Computed values

r²SCAN molecular dynamics predicts that the recoil ejection of F from the surface of initially bare TiN(100), then modified (added F: 11.2 per nm²) (kick along the outward normal to the F atom, which has 1 F-Ti bond to the surface and is outermost, 0.71 nm² cell at 0 K, one trajectory after a recoil of 6.43 eV) has a force pulling the F back (at 7.01 fs) of 4.13 eV/Å, a force pulling the F back (at 15.71 fs) of 2.95 eV/Å, a force pulling the F back (at 25.03 fs) of 2.03 eV/Å, a force pulling the F back (at 39.22 fs) of 0.77 eV/Å and a force pulling the F back (at 55.82 fs) of 0.25 eV/Å. r²SCAN molecular dynamics gives the recoil ejection of F from the surface of initially clean asymmetric-dimer Si(100)-p(2×2) with F added to a coverage of 3.4 × 10¹⁴ atoms/cm² (kick along the outward normal to the F atom, which has 1 F-Si bond to the surface and is outermost, 1.18 nm² cell at 0 K, one trajectory after a recoil of 6.846 eV) a force pulling the F back (at 6.76 fs) of 4.05 eV/Å, a force pulling the F back (at 14.9 fs) of 3.07 eV/Å, a force pulling the F back (at 25.24 fs) of 1.93 eV/Å, a force pulling the F back (at 36.06 fs) of 1.09 eV/Å and a force pulling the F back (at 51.62 fs) of 0.40 eV/Å. r²SCAN molecular dynamics predicts that the recoil ejection of F from the surface of fluorinated α-Al2O3(1-102), with 8.2 terminal F and 8.2 bridging F per nm² (kick along the outward normal to the F atom, which has 1 F-Al bond to the surface and lies 0.01 Å below the highest atom, 1.22 nm² cell at 0 K, one trajectory after a recoil of 8.636 eV) has a force pulling the F back (at 6 fs) of 4.94 eV/Å, a force pulling the F back (at 13.19 fs) of 4.01 eV/Å, a force pulling the F back (at 20.64 fs) of 3.17 eV/Å, a force pulling the F back (at 32 fs) of 1.50 eV/Å, a force pulling the F back (at 46.33 fs) of 0.73 eV/Å and a force pulling the F back (at 63.42 fs) of 0.31 eV/Å. r²SCAN molecular dynamics gives the recoil ejection of F from the surface of fluorinated monoclinic ZrO2(001), with 7.5 bridging F per nm² (kick along the outward normal to the F atom, which has 2 F-Zr bonds to the surface and is outermost, 1.07 nm² cell at 0 K, one trajectory after a recoil of 8.43 eV) (remark: the fragment may still share charge with the slab where its flight was stopped) a force pulling the F back (at 56.61 fs) of 0.38 eV/Å. r²SCAN molecular dynamics gives the recoil ejection of F from the surface of F-modified W(110) (3.5 F nm⁻² added to the bare surface) (kick along the outward normal to the F atom, which has 2 F-W bonds to the surface and is outermost, 0.85 nm² cell at 0 K, one trajectory after a recoil of 5.498 eV) a force pulling the F back (at 7.44 fs) of 2.87 eV/Å, a force pulling the F back (at 16.12 fs) of 2.43 eV/Å, a force pulling the F back (at 24.89 fs) of 1.77 eV/Å, a force pulling the F back (at 37.8 fs) of 1.08 eV/Å, a force pulling the F back (at 53.1 fs) of 0.40 eV/Å and a force pulling the F back (at 67.26 fs) of 0.19 eV/Å.